Simulation summary

According to DFT-PBEsol, the point defect Pb_Ge in β-MoGe₂ in I4/mmm, no. 139 (1 of 18 replaced) has a substitution energy of 2.17 eV.